First-principles data

one Re atom on free-standing monolayer 1H-MoSe2 with two Se vacancies, one in each face and as close as they can be, at the transition state for passing through by r²SCAN+rVV10 => energy required to deform the sheet 3.35 eV
one O atom on free-standing monolayer h-BN with a single B vacancy whose 3 rim atoms are replaced by O, activated complex for permeation by r²SCAN+rVV10 (remark: bonds of the sheet break open; changing places with one of the sheet's atoms may be far easier) => host-sheet strain energy E_strain 5.55 eV, total magnetic moment μ_tot (spin contribution) 0.00 Bohr magnetons
single Ca atom on freestanding 1T-SnS2 monolayer with two S vacancies at nearest sites on opposite faces, at the energy maximum along the penetration reaction coordinate by r²SCAN+rVV10 => energy required to deform the sheet 4.72 eV
one Hf atom on a free-standing octahedral (1T) TiS2 monolayer missing one S atom from its upper face, at the energy maximum along the penetration reaction coordinate by r²SCAN+rVV10 => energy required to deform the sheet 4.99 eV
Cd adatom on free-standing 1L 1H-WSe2 with one top-face Se atom exchanged for O, at the energy maximum along the penetration reaction coordinate by r²SCAN+rVV10 => energy required to deform the sheet 6.17 eV
single Pb atom on free-standing ML 1H-WSe2 with an in-plane Se divacancy, both vacancies in the top face at adjacent sites, at the energy maximum along the penetration reaction coordinate by r²SCAN+rVV10 => energy required to deform the sheet 6.47 eV